CuInS2 (Ama2) was studied in SevenNet-0+D3(BJ) (machine-learned potential), where its bulk modulus equals 66 GPa. Experiment gives CuInS2 (chalcopyrite, I-42d) a bulk modulus of 71.1 GPa.
Within MACE-MPA-0 (machine-learned potential), CoPdGeSi (P2_1) is found to have a bulk modulus of 113 GPa.
Within r²SCAN, GeSn2SiO8 (P2/m) is found to have a bulk modulus of 243 GPa.
Within MACE-MPA-0 (machine-learned potential), MgB2TiO6 (R-3) is found to have a bulk modulus of 148 GPa.
HfSnGeSiO8 (Pmmm) was studied in MACE-MPA-0 (machine-learned potential), where its bulk modulus equals 198 GPa.
NaLiAl2Si4O12 (C2) was studied in SevenNet-0 (machine-learned potential), where its bulk modulus equals 120 GPa.
Within PBE, Ca2Be4As3P (Cm) is found to have a bulk modulus of 73 GPa.
Ga4AlN3P2 (R3m) was studied in MACE-MPA-0 (machine-learned potential), where its bulk modulus equals 102 GPa.
Within PET-MAD-S 1.6 (machine-learned potential), InGa2Al2As5 (Cm) is found to have a bulk modulus of 64 GPa.
ScZnAlO4 (R3m) was studied in SevenNet-0 (machine-learned potential), where its bulk modulus equals 166 GPa.
Li6SbAs (Amm2) was studied in MACE-MPA-0 (machine-learned potential), where its bulk modulus equals 34 GPa.
Within PBEsol, Ga2AlPAs2 (Imm2) is found to have a bulk modulus of 76 GPa.
Within PBE, HfGeO4 (Cmmm) is found to have a bulk modulus of 205 GPa. Measurements on HfGeO4 (I41/a) find a bulk modulus of 242 GPa.
Within PBE, Cs4HFI2 (Cmmm) is found to have a bulk modulus of 9 GPa.
HfZrSe4 (P2/m) was studied in PBE+D3(BJ), where its bulk modulus equals 37 GPa.
IrNiSi2 (Pmn2_1) was studied in MACE-MPA-0 (machine-learned potential), where its bulk modulus equals 191 GPa.